Computed values

OH-covered a-SiO2 with 4.1 OH nm⁻², reaction O-H* + O-GeI3* → (O)2GeI2* + HI (later ligand exchange; following O-H* + GeI4 → O-GeI3* + HI; the grafted Ge is bonded to one O of the surface), 1.45 nm² cell | transition-state theory on ωB97M-V//r2SCAN+rVV10 with a CCSD(T) cluster correction (remark: r2SCAN+rVV10 missed its lab check on barriers; one patch of a glass that a learned potential made) | log k (base 10, s⁻¹), 100 °C: -8.8 | log k (base 10, s⁻¹), 200 °C: -4.4 | log k (base 10, s⁻¹), 300 °C: -1.6 | log k (base 10, s⁻¹), 400 °C: 0.4
β-phase Si3N4(0001) with surface group densities of 6.0 nm⁻² (NH2) and 6.0 nm⁻² (NH), reaction N-H* + Cu(dmap)2 → N-Cu(dmap)* + Hdmap (first ligand exchange; dmap = 1-dimethylamino-2-propoxo), 1.50 nm² cell | transition-state theory on HSE06-D3(BJ)//r2SCAN+rVV10 with a ωB97M-V cluster correction (remark: r2SCAN+rVV10 missed its lab check on barriers; the products lie above the transition state) | log10 of the rate constant in s⁻¹ from the adsorbed state at 100 °C: 1.0 | log10 of the rate constant in s⁻¹ from the adsorbed state at 200 °C: 3.5 | log10 of the rate constant in s⁻¹ from the adsorbed state at 300 °C: 5.1 | log10 of the rate constant in s⁻¹ from the adsorbed state at 400 °C: 6.2